Computed values

compound, system, theory, remark, polar displacement ratio u_mid/u_bulk (mid-film component along u_bulk) [%], size of the in-plane polar shift between the cation and anion sublattices in the middle of the film [Å], "polar displacement of cations relative to anions at the film center, toward the positive surface [Å]"
"freestanding (101)-oriented ZrO2 thin film 8 cation layers thick, cut from the ferroelectric orthorhombic Pca2_1 phase", "c as the polar axis, negative surface decorated with H⁺ and positive surface with OH⁻, 1 of each per 1×2 cell of area 74 Å²", r²SCAN+rVV10, not checked against measurements, 83, 0.189, 0.151
"freestanding (100)-oriented Hf0.5Zr0.5O2 thin film 6 cation layers thick, cut from the ferroelectric orthorhombic Pca2_1 phase", "alternating hafnium and zirconium planes, polar along c, oxygen atoms added in peroxide form, 2 for every 26 Å² of each face", r²SCAN+rVV10, not checked against measurements, 88, 0.254, 0.006
"freestanding (001)-oriented HfO2 thin film 4 cation layers thick, cut from the ferroelectric orthorhombic Pca2_1 phase", "c as polar axis, F⁻ bound to the positive polar surface and F on O sites of the negative one, areal density 1 per 26 Å² each", r²SCAN+rVV10, not checked against measurements, 112, 0.032, 0.323